[r2SCAN meta-GGA] ScZr6N8 [Fm-3m]: modulus of elasticity in shear = 170 GPa, modulus of elasticity = 412 GPa
[r2SCAN+rVV10] Ta3W2Mo4 [P-3m1]: modulus of elasticity in shear = 115 GPa, modulus of elasticity = 302 GPa
[r2SCAN+rVV10] Rb2MgCl4 [I4/mmm]: modulus of elasticity in shear = 12 GPa, modulus of elasticity = 30 GPa
[r2SCAN meta-GGA] Tb3NbO7 [Cmcm]: modulus of elasticity in shear = 91 GPa, modulus of elasticity = 229 GPa
[r2SCAN meta-GGA] Gd8Lu7RhO24 [P-1]: modulus of elasticity in shear = 73 GPa, modulus of elasticity = 191 GPa
[r2SCAN+rVV10] Ag16CuZn7Sn8Te8S24 [Cm]: modulus of elasticity in shear = 16 GPa, modulus of elasticity = 45 GPa
[r2SCAN+rVV10] Gd3CuO6 [Ia-3]: modulus of elasticity in shear = 46 GPa, modulus of elasticity = 125 GPa
[r2SCAN meta-GGA] AlMoO4 [Cmmm]: modulus of elasticity in shear = 136 GPa, modulus of elasticity = 345 GPa
[r2SCAN+U+rVV10] Sr2V3O9 [Cc]: modulus of elasticity in shear = 37 GPa, modulus of elasticity = 99 GPa
[r2SCAN meta-GGA] KLi2Cu3As2 [R-3m]: modulus of elasticity in shear = 19 GPa, modulus of elasticity = 47 GPa
[r2SCAN meta-GGA] Ta2S [Pbcm]: modulus of elasticity in shear = 79 GPa, modulus of elasticity = 202 GPa
[r2SCAN meta-GGA] RbZn4(BO3)3 [P2/c]: modulus of elasticity in shear = 24 GPa, modulus of elasticity = 64 GPa